[DFT (PBEsol)] Ti2NbSn (Ama2), on the lattice of Ti2VSn (remark: doubtful): electron-phonon coupling constant λ = 1.303, electron mean free path at 300 K = 0.923 nm